At the mBEEF level, neutral Laᵢ in La₂P₃Rh₄Sc in P4̄m2 (calculated in a cell of 30 atoms) shows a density of states within about 0.4 eV of the Fermi level of 0.577 states/eV per atom. According to HSE06, a neutral Hf vacancy in HfTa5C6 in P-3m1 (48-atom cell, from the pure elements) (remark: doubtful: it includes the strain energy of another functional's geometry) has a formation energy of 6.38 eV. At the PBEsol level, neutral Hᵢ in Au₄Ba₃Pd₄ in I4̄2m (33-atom supercell, elemental reference states) shows a formation energy of -0.22 eV. According to rVV10, neutral v_H (site 2 of 3) in MnC₆N₆H₈O₂ in C2/m (calculated in a cell of 46 atoms) has a net spin moment of the cell of 9 μB and a largest spin moment on one atom of 4.288 μB.